{"formula": "OH-covered a-InGaZnO4 with 6.9 OH nm⁻²", "case": "reaction O-Si(SiCl3)Cl2* + H2O → O-Si(SiCl3)Cl(OH)* + HCl (co-reactant's ligand exchange; following O-H* + Si2Cl6 → O-Si(SiCl3)Cl2* + HCl; the grafted Si is bonded to one O of the surface; SiCl3 = trichlorosilyl), 1.16 nm² cell", "xc": "transition-state theory on rev-vdW-DF2//r2SCAN+rVV10", "remark": "r2SCAN+rVV10 missed its lab check on barriers; one patch of a glass that a learned potential made", "log10 of the rate coefficient in s⁻¹ for the barrier crossing out of an intermediate at 300 °C": 5.7, "log10 of the rate coefficient in s⁻¹ for the barrier crossing out of an intermediate at 400 °C": 6.8}